TiVO4 (Imm2), (010) surface, 3.8 Å film by SOGGA (remark: doubtful: it includes the strain energy of another functional's geometry) => surface energy 0.53 J m⁻²
Y3Cu4Zn2 (C2/m), (010) surface, 8.5 Å film by MACE-MPA-0 (machine-learned potential) => surface energy 1.10 J m⁻²
RaF2 (Fm-3m), (110) surface, 4.5 Å film by PET-MAD-S 1.6+D3(BJ) (machine-learned potential) => surface energy 0.50 J m⁻²
As₂LaPd₇ (#139), (100) face, 8.3 Å film by N12 (remark: doubtful: it includes the strain energy of another functional's geometry) => surface energy 1.06 J m⁻²
NaAuSe2 (P21/c), (010) surface, 12.5 Å film by r2SCAN => surface energy 0.74 J m⁻²
Cu₂Pd₃W (#123), (110) face, 7.8 Å film by r2SCAN => surface energy 2.04 J m⁻²
BaS₃Y₂ (#164), (101̄0) face, 13.8 Å film by MACE-MPA-0 (machine-learned potential) => surface energy 1.06 J m⁻²
BaInPdSn₂ (#107), (100) face, 7.3 Å film by r2SCAN+SOC (remark: doubtful: it includes the strain energy of another functional's geometry) => surface energy 0.68 J m⁻²
Ca₂Sr₅ (#15), (001) face, 10.6 Å film by PET-OMAD-S (machine-learned potential) => surface energy 0.42 J m⁻²
CaLa4N4 (I4/m), (001) surface, 7.9 Å film by PBEsol => surface energy 0.68 J m⁻²
CoFeGa (#107), (100) face, 7.1 Å film by HSE06 (remark: doubtful: it includes the strain energy of another functional's geometry) => surface energy 1.57 J m⁻²
AgHf (#129), (001) face, 6.5 Å film by rev-vdW-DF2 => surface energy 3.02 J m⁻²